DFT results

crystal; space group; system; method; remark; result; lab value
tetragonal Li2Co3; P4/nmm; -; r2SCAN; -; "B_0 45 GPa; shear elastic modulus 29 GPa; Young's modulus E 72 GPa"; -
LiCoP3O9; P212121; element: Li; r2SCAN+U; -; E_hull after complete Li extraction 9 meV/atom; -
Cs2SnO2F2; I4/mmm; -; an optimally tuned hybrid (PBE-based, with a spin-orbit correction); -; calculated direct–fundamental bandgap difference (optimally tuned hybrid functional) 0.92 eV; -
orthorhombic BaMnN3; Pbcm; -; r2SCAN; -; volume per atom 15.7 Å³ per atom; -
monoclinic Na2MgMnO4; P2/m; -; r2SCAN+U; -; "maximum atomic magnetic moment μ_max 2.68 Bohr magnetons; saturation magnetization 0.00 T; magnetic energy difference ΔE = E_other − E_FM (lowest-energy other order) -2 meV per magnetic atom"; -
tetragonal Rb2MnCl4; I4/mmm; -; r2SCAN; -; "maximum atomic magnetic moment μ_max 4.41 Bohr magnetons; saturation magnetization 0.00 T; magnetic energy difference ΔE = E_other − E_FM (lowest-energy other order) -49 meV per magnetic atom"; ordered moment 4.4 μB (tetragonal, for Mn, 4.2 K)
tetragonal Bi2O2Se; I4/mmm; -; HSE06; -; calculated minimum direct band gap 2.12 eV; -
monoclinic Ba2Pt10Ag2Hg5; C2; -; HSE06; -; calculated electronic band gap 0.00 eV; -
CrPSe2S; Fdd2; -; PBE; -; "density 4.07 g/cm^3; formation energy ΔE_cp relative to the most competing phases 44 meV/atom; cohesion energy 3.52 eV atom⁻¹"; -
cubic NaTl2InF6; Fm-3m; -; time-dependent LDA; -; main EELS peak energy (TDDFT) 17.5 eV; -
YbTaO; P4/nmm; -; PBE; -; volume per atom 15.5 Å³ per atom; -
Ge2ON2; Cmc21; -; PBE; -; E_form -0.50 eV atom⁻¹; -
CdSnSeBr2; Cmcm; -; the Wannier-Mott model (r2SCAN, capped by the Bethe-Salpeter equation); -; calculated binding energy of the exciton associated with the optical gap 0.26 eV; -
orthorhombic CrOBr; Pmmn; -; r2SCAN+U; the magnetic order is undecided; "maximum atomic magnetic moment μ_max 2.48 Bohr magnetons; saturation magnetization 0.64 T; magnetic energy difference ΔE = E_other − E_FM (lowest-energy other order) 0.0 meV per magnetic atom"; -
hexagonal IrTa3S6; P6322; -; r2SCAN; -; "shear elastic modulus 85 GPa; Young's modulus E 208 GPa"; -
orthorhombic In2Po2Te; Imm2; -; r2SCAN+rVV10; -; "shear elastic modulus 13 GPa; Young's modulus E 32 GPa"; -